r2SCAN+U predicts that Fe4O5 in Cmcm has a max. atomic moment of 3.89 μB, a μ_0M of 0.00 T and a lowest energy among non-FM spin configurations, referenced to FM of -93 meV per magnetic atom.
DFT-r2SCAN gives Mg14AlCr3O6(CO3)14 in R3, no. 146 a volumetric mass density of 3.22 g/cc, an energy above the convex hull of competing phases of 26 meV/atom and an atomisation energy per atom of 5.75 eV per atom.